When polar orthorhombic (Pca21) Hf0.5Zr0.5O2 with C on 6.25% of the cation sites (stress-free, one quasi-random Hf15Zr15C2O64 cell) is calculated with r²SCAN+rVV10, the V/N_cation is 33.52 Å^3 and the mean anion polar displacement (fluorite reference) is 0.264 Å.
We ran r2SCAN meta-GGA on an arsenic interstitial (As_i) in ferroelectric LiNbO3 in R3c and found that its Bader charge of the As atom in charge state -1 is -0.01 e.
We ran TASK on H interstitial near the amorphous HfO2/amorphous Al2O3 interface (distance to interface 2 = 0.8 Å, in a-Al2O3, CN(O) = 1 at q = +1, CN(Hf) = 2 at q = -1) (remark: one site in one model; shallow levels aren't counted; its depth differs with its charge) and found that its equilibrium charge state for EF = E_VBM of a-HfO2 is 1 e and its equilibrium charge state at EF = EC in a-HfO2 is -1 e.
We ran HSE06 hybrid DFT on the complex formed by a nickel interstitial and a boron substitutional (Ni_i–B_Si) in c-Si (total magnetic moment 1 μB for q = 0 and 0 μB for q = -1) (remark: other motions may carry the capture; such barriers missed their lab check, and real ones can be far lower) and found that its Marcus activation energy for electron capture by the defect in charge state 0 is 0.33 eV.
We ran r²SCAN+rVV10//rev-vdW-DF2 on the elementary step CH3CHCH* + * → CH3CCH* + H* on Al3Ta(110) with Al termination (remark: the same calculation in rev-vdW-DF2 missed its lab check) and found that its activation barrier relative to the adsorbed reactant is 1.12 eV.
We ran transition-state theory on optB88-vdW//r²SCAN+rVV10 on the reaction [C8H17S]* + MoO2Cl2 → Cl* + [C8H17S]MoO2Cl at a full inhibitor layer of 1-octanethiol (bound by OctSH + OH* → C8H17S* + H2O; 4.5 per nm²), less one molecule per cell, on a-Al2O3 (7.2 OH/nm²) (in-plane cell area 1.11 nm², pressure of the gas 10 Pa) (remark: not checked against measurements; from a constrained structure, not a true saddle; one patch of a glass that a learned potential made; the slab has a lower form; the true top may be higher; with estimated vibrations) and found that its Arrhenius parameter Ea for the rate constant from the adsorbed state at 400 °C is 0.47 eV, its lg(k/s⁻¹) for the reaction starting from the adsorbed state, 400 °C is 9.7, its decadic logarithm of the reverse reaction rate constant, k in s⁻¹, at 400 °C is 10.0 and its decadic logarithm of the reaction probability per incident molecule at 400 °C is -5.0.
When an extra Na atom in amorphous TaN (relaxed from the largest voids, mean over sites) is calculated with RPBE on r²SCAN geometries (remark: the same calculation in r2SCAN missed its lab check; a learned potential made the glass; single hops understate the barrier to diffusion), the activation energy of the lowest-barrier elementary jump is 1.92 eV and the solution energy at the easiest hop's saddle against bulk Na is 2.81 eV.
We ran RPBE at r²SCAN's lattice on S on O's site next to interstitial H in wurtzite ZnO in P63mc (charge +1, Cs symmetry, local vibrational mode: the highest of 4 found about its light atoms, mainly a stretch of O-H) (remark: further local modes may be missing) and found that its wave number within the harmonic approximation is 3336 cm-1.
We ran scalar-relativistic MP2 on a two-atom system of uncharged H and Zn in free space (most stable electronic state found, E = 0 for the dissociated atoms) (remark: not checked against measurements) and found that its pair interaction energy at an interatomic distance of 0.25 Å is 407.7 eV, its pair interaction energy at an interatomic distance of 0.3 Å is 262.4 eV, its pair interaction energy at an interatomic distance of 0.35 Å is 175.4 eV, its pair interaction energy at an interatomic distance of 0.4 Å is 121.5 eV, its pair interaction energy at an interatomic distance of 0.45 Å is 86.95 eV and its pair interaction energy at an interatomic distance of 0.5 Å is 63.89 eV.
We ran LAK on r²SCAN geometries on an O atom (bonded to 1 In and 2 Ga; 2.87 Å from the defect) at an O vacancy holding one H (charge -1; as H on metal; the missing O was bonded to 3 In and 1 Ga; nearest metals In at 2.0 Å, Ga at 2.1 Å, In at 2.2 Å, In at 2.4 Å and Ga at 3.2 Å) in non-crystalline In-Ga oxide of metal composition In:Ga = 1:1 (remark: such values missed their lab check; a learned potential made the glass; it may ionize in a larger cell; metals trap two of the electrons, and in HSE06 such forms are almost never as stable as charge +1) and found that its NQCC C_Q for ¹⁷O is 3.74 MHz.
When the gas-phase ion-pair formation e⁻ + EtSH → C2H5⁺ + SH⁻ + e⁻ (parent molecule: ethanethiol) is calculated with r²SCAN-D4//ωB97X-D3(BJ) (remark: not checked against measurements), the 0 K thermochemical threshold energy is 8.96 eV.
When the etch step *ReF + *F → ReF2(g) (the Re is an adatom, and takes F from the terrace) on F-covered Re(0001) (1.0 F atoms per nm² on the terrace) (1.05 nm² surface cell) is calculated with r²SCAN+rVV10 (remark: not checked against measurements), the reaction energy to the adsorbed products, before desorption is -0.02 eV.
When the transition state of the gas-phase oxidative addition Ir(C2H4)(acac) + NH3 → IrH(C2H4)(acac)(NH2) (singlet path; acac: acetylacetonate) is calculated with ωB97X-D3(BJ), the magnitude of the imaginary wavenumber is 984 cm-1 and the sum of Hirshfeld charges on the atoms of the first reactant is 0.03 e.
When an In atom (bonded to 6 O at 2.12 to 2.37 Å) in amorphous In-Zn oxide (In:Zn = 1:1) (defect-free, quenched sample 2) is calculated with r2SCAN meta-GGA (remark: such values missed their lab check, which had only other elements; a learned potential made the glass), the QCC C_Q for In-115 is -159 MHz and the η (EFG) is 0.45.
We ran ωB97X-D3(BJ) on gaseous SiHCl⁻ (doublet, anion of: chlorosilylene) and found that its Si–H interatomic distance is 1.541 Å, its Si–Cl interatomic distance is 2.240 Å and its Cl–Si–H angle is 93 °.
When the gas-phase reaction [InCl2Br]2 → 2 InCl2Br is calculated with a collision-limit estimate on r²SCAN-D4//PBE0-D3(BJ) (remark: not checked against measurements), the log10 of the upper limit to the high-pressure-limit rate constant (s⁻¹) at 200 °C is 5.3, the log10 of the upper limit to the high-pressure-limit rate constant (s⁻¹) at 300 °C is 7.8 and the log10 of the upper limit to the high-pressure-limit rate constant (s⁻¹) at 400 °C is 9.5.